| Compound | Space group | System | Method | Result |
|---|---|---|---|---|
| Au3NbTe4 | P-43m | interstitial H | DD-RSH-CAM | (+/-) level relative to the valence band maximum 0.37 eV; (+/-) level's depth below the conduction band minimum 1.30 eV |
| HgP2 | P43212, tetragonal | oxygen-for-phosphorus substitution, Wyckoff site 8b, x = 0.02, y = 0.02, z = 0.63 | r²SCAN with HSE06 band edges | photoluminescence linewidth at 300 K for recombination of a valence-band hole with the defect in charge state 0 0.35 eV |